DFT results

interstitial O near SiO2 on the (0001) and (000-1) faces of 4H-SiC, 0.7 Å into the amorphous SiO2 from interface 1, the Si face, (0001), of 4H-SiC against SiO2, bonded to 1 C + 1 Si at charge +2, bonded to 1 Si at charge -2
functional: HISS
remark: one site in one model; a metastable level in HSE06; the same calculation in HSE06 missed its lab check
+2/+1 trap level above the valence band edge of 4H-SiC: 0.88 eV
+1/0 trap level above the valence band edge of 4H-SiC: 0.83 eV